First-principles data

At the DFT (r2SCAN) level, Hf3Fe2Pd2As4 (No. 6) shows a magnetic polarization J of 0.25 T and a spin polarisation P(EF) of -48 %.

According to DFT (r2SCAN), WCr4Pt (No. 216) has a ħω_p (intraband, unscreened) of 3.66 eV, a lowest plasmon energy of 12.60 eV, a fraction of incident sunlight absorbed by an opaque specimen of 35 %, a luminous transmittance of a 10 nm thick film of 11 % and a mean interband ε″ (800–2500 nm) of 61.

According to DFT (r2SCAN), BaLaPd2 (No. 11) has a modulus of elasticity in shear of 15.3 GPa, a tensile modulus of 41.2 GPa, a transverse contraction ratio of 0.35, a crystal density of 7.20 g/cc, a bulk modulus under hydrostatic loading of 45.1 GPa and an A^U of 0.96.

According to DFT (r2SCAN), Zn7Al (No. 225) has a V/N of 15 Å^3/atom.